DFT results

With PBEsol ΔSCF on r²SCAN geometries, we obtain for the H–C complex (H_i–C_Ge) in Ge-I (at the measured lattice, charge -1, atom: C with 1 H at 1.10 Å and 3 Ge at 2.05 Å, part of the defect) (remark: such values missed their lab check; one k-point can split like atoms by about 0.3 eV; less sure, as charge may have moved towards the hole) a core-level C 1s binding-energy shift (relative to C on Ge's site at charge 0) of -0.72 eV.

With r²SCAN ΔSCF on r²SCAN+rVV10 geometries, we obtain for a C atom (in C8H10O2Ru; bonded to 3 C and Ru; one of 2 alike) of the adsorbed product of the step Ru(dmbd)(CO)3 → Ru(dmbd)(CO)2* + CO* (dmbd = 2,3-dimethylbutadiene) on (2×2)-O/Ru(0001) (0.25 ML, hcp hollow) (θ = 0.99 nm⁻²) (remark: not checked against measurements; the product may have lower forms) a core-level C 1s binding-energy shift (relative to C bonded to 3 C and Ru in gaseous Ru(dmbd)(CO)3, after adding the adsorbate-free surface's work function) of -1.35 eV, an initial-state part of the C 1s shift (relative to C bonded to 3 C and Ru in gaseous Ru(dmbd)(CO)3, after adding the adsorbate-free surface's work function) of 0.64 eV and a final-state (screening) part of the C 1s shift (relative to C bonded to 3 C and Ru in gaseous Ru(dmbd)(CO)3, after adding the adsorbate-free surface's work function) of -1.99 eV.

With HSE06 ΔSCF on r²SCAN+rVV10 geometries, we obtain for a C atom (in C5H9O2; bonded to 3 H and C; one of 3 alike) of reacted tBuCOOH (split into C5H9O2 (on Si) and H (on O)) on surface of dried amorphous SiO2, with exposed Si atoms under strain and 1.4 free OH per square nanometre (θ = 0.69 nm⁻²) (remark: not checked against measurements; one small patch, and a learned potential made the glass; the surface is metastable, as it has a lower form; other products may be lower) a core-level C 1s binding-energy shift (relative to C bonded to 3 H and C in gaseous tBuCOOH) of 0.03 eV.

Calculations on a C atom (bonded to 3 H and C) of intact adsorbed BuOH on bare, unpassivated (100) TiN (θ = 0.86 nm⁻²) with PBEsol ΔSCF on r²SCAN+rVV10 geometries (remark: not checked against measurements; the hole is probably overscreened in this small cell) yield a core-level C 1s binding-energy shift (relative to C bonded to 3 H and C in gaseous BuOH, after adding the adsorbate-free surface's work function) of -1.49 eV.

With PBEsol ΔSCF on r²SCAN+rVV10 geometries, we obtain for a C atom (bonded to H and 2 C, and to Ir of the surface; one of 2 alike) of intact adsorbed pyrrole on bare (111)-oriented iridium surface (θ = 0.98 nm⁻²) (remark: not checked against measurements) a core-level C 1s binding-energy shift (relative to C bonded to H and 2 C in gaseous pyrrole, after adding the adsorbate-free surface's work function) of 0.32 eV.

Calculations on a C atom (bonded to 2 H, C and S) of intact adsorbed EtSH on amorphous Al2O3 with 7.2 F per nm² (coverage 0.90 per nm²) with HSE06 ΔSCF on r²SCAN+rVV10 geometries (remark: not checked against measurements; one small patch, and a learned potential made the glass; the surface is metastable, as it has a lower form; a bond of the surface opens) yield a core-level C 1s binding-energy shift (relative to C bonded to 2 H, C and S in gaseous EtSH) of 0.73 eV.

With r²SCAN ΔSCF on r²SCAN+rVV10 geometries, we obtain for a C atom (bonded to 2 H, C and Ga; C-C 1.53 Å, C-Ga 2.00 Å; one of 2 alike) of intact adsorbed GaEt3 on bare Si(100) in the p(2×2) buckled-dimer reconstruction (θ = 0.85 nm⁻²) (remark: not checked against measurements; at best metastable, as a reacted form is lower) a core-level C 1s binding-energy shift (relative to C bonded to 2 H, C and Ga in gaseous GaEt3) of -1.42 eV, an initial-state part of the C 1s shift (relative to C bonded to 2 H, C and Ga in gaseous GaEt3) of 0.20 eV and a final-state (screening) part of the C 1s shift (relative to C bonded to 2 H, C and Ga in gaseous GaEt3) of -1.62 eV.

Calculations on an O substitutional on C (O_C) in 4H-SiC in P6_3mc (4H polytype, charge +2, on the C site with 4 Si at 1.88 to 1.90 Å, atom: C with 4 Si at 1.84 to 1.93 Å, 3.1 Å from the defect) with r²SCAN ΔSCF (remark: such values missed their lab check) yield a core-level C 1s binding-energy shift (relative to the same site in the perfect crystal) of 0.98 eV, a core-level C 1s binding-energy shift (relative to the mean over C's sites in the perfect crystal) of 1.01 eV, an initial-state part of the C 1s shift (relative to the same site in the perfect crystal) of 0.98 eV and a final-state (screening) part of the C 1s shift (relative to the same site in the perfect crystal) of 0.00 eV.